Simulation summary

a (1 0 0)-oriented YHOSe surface [No. 11] (20.6 Å film) was studied in HSE06 hybrid DFT, where its calculated band gap equals 3.11 eV. Within r2SCAN meta-GGA, a (10-11)-oriented LaAl2C2 surface [No. 164] (5.5 Å film) is found to have a calculated band gap of 0.00 eV.